Computed values

According to rev-vdW-DF2, the (100) surface plane of InPd7Ge2 (space group #139) (6.0 Å film) has a work function φ of 4.86 eV.

At the rMS-RPBEl level, the (001) surface of Hf4S (space group P2/c) (5.7 Å film) shows a work function φ of 3.14 eV.